Simulation summary

1. ZnMg3S4 (space group Pmn21, orthorhombic): r2SCAN+rVV10 E_f -1.5 eV per atom
2. Pd2CaO4 (space group I41/a, tetragonal): r2SCAN largest site-resolved magnetic moment 0.30 μB, μ0M 0.19 T, absolute DOS spin polarization at EF 50 %, FM stabilisation energy against the most favourable competing order 11 meV per magnetic atom
3. VTi3O (space group Pm-3m, cubic), without spin polarization: r2SCAN E_f -1.1 eV per atom
4. Bi8Pd8HfY7 (space group F-43m, cubic): r2SCAN magnetic moment 0.0 μB/atom
5. Mg2SrAs2 (space group P-3m1, trigonal): an optimally tuned hybrid (PBE-based) tuned short-range Fock exchange fraction α 31.3 %, spread of the Wannier function used for tuning 3.29 Å²
6. NiLaAsH (space group P4/nmm, tetragonal): r2SCAN E_f -0.9 eV per atom
7. Li5Ni7O12 (space group P1): r2SCAN (remark: the magnetic order is undecided) largest site-resolved magnetic moment 1.51 μB, μ0M 0.17 T, absolute DOS spin polarization at EF 61 %, FM stabilisation energy against the most favourable competing order -3 meV per magnetic atom
8. ScHf3N (space group Pm-3m): r2SCAN ρ 10.76 g/cm³, energy relative to competing phases 162 meV per atom, atomisation energy per atom 6.30 eV per atom, electronic DOS g(EF) 0.99 per eV per atom
9. NbZr2C3 (space group P-3m1, trigonal): r2SCAN magnetic moment 0.0 μB/atom
10. CdAsP (space group Pna21, orthorhombic), (100) slab: r2SCAN+rVV10 ionisation energy I at the semilocal level 4.78 eV, electron affinity χ from a semilocal functional 3.27 eV
11. Au5V (space group C2/m, monoclinic): r2SCAN ρ 16.66 g/cm³, energy relative to competing phases 44 meV per atom, atomisation energy per atom 3.68 eV per atom, electronic DOS g(EF) 0.42 per eV per atom
12. monoclinic Cu2GeS3 (space group Cc), interstitial Cl: r2SCAN, against HSE06's band edges EC − ED 0.79 eV, acceptor ionization energy ΔEA from the valence band edge 0.40 eV, distance of the deepest charge transition level from the closer band edge 0.40 eV
13. InSbTe3 (space group P21/m, monoclinic): r2SCAN+rVV10 volume per atom 32 Å³/atom
14. MoBa2O5 (space group Pnma, orthorhombic), (001) slab: r2SCAN+rVV10 (remark: about 0.9 eV more on a face of like energy) electron affinity χ from a semilocal functional 1.45 eV, ionisation energy I at the semilocal level 3.94 eV
15. SnTi3O (space group Cmcm, orthorhombic): r2SCAN volume per atom 15 Å³/atom
16. GaNb4C3 (space group P63/mmc, hexagonal): r2SCAN bulk modulus K 231 GPa